We ran HISS on an As dangling bond (backed by one As, one Ga and one In) with added SH near the interface of Al$_{2}$O$_{3}$ on As-terminated In$_{0.5}$Ga$_{0.5}$As(001) (0.9 Å into the In0.5Ga0.5As from interface 1, the upper As-terminated (001) face of In0.5Ga0.5As against Al2O3) (remark: one site in one model; the site was built around H, so may be tight; a lower structure may be missing; the passivant also bonds to other atoms; not checked against measurements) and found that its binding energy (positive if bound) relative to a free SH radical (Fermi level at mid-gap of In0.5Ga0.5As) is 2.15 eV and its binding energy (positive if bound) relative to a free SH radical (Fermi level at the CBM of In0.5Ga0.5As) is 1.73 eV.